Calculated properties

With rVV10, we obtain for GeBi2Se2Te2 (space group R3m) (remark: doubtful: the gap is so narrow that the bands may be inverted) a mean electron mass of 0.12 electron masses.